1. chalcopyrite AgInSe2 (space group I-42d), +1% biaxial strain in the (110) plane: PBE0 computed E_g 1.56 eV [observed: unstrained AgInSe2 (I-42d): band gap = 1.23 eV (approximate)]
2. platinum (Pt) (space group R-3m, No. 166), +2% biaxial strain in the (0001) plane, other dimensions held: DFT-HSE06 computed E_g 0.00 eV [observed: unstrained Pt (Fm-3m): band gap = 0 eV (a metal, no gap)]
3. Ti2ZrBa3O9 (space group Pmm2, No. 25), at 3 GPa: DFT-HSE06 computed E_g 3.61 eV
4. Ge2SiC (space group R3m, No. 160): DFT-PBEsol computed E_g 0.00 eV
5. Pt3AgMgSi (space group R3m, No. 160): DFT-r2SCAN computed E_g 0.00 eV
6. SnHf3S7Se (space group P3m1, No. 156): HSE06+D3(BJ) computed E_g 1.15 eV
7. In2CuCoNi2 (space group P3m1, No. 156), -3% biaxial strain in the (0001) plane: PBEsol+DMFT computed E_g 0.00 eV
8. W3NbSSe7 (space group P3m1, No. 156), at 4.5 GPa: rev-vdW-DF2 computed E_g 0.00 eV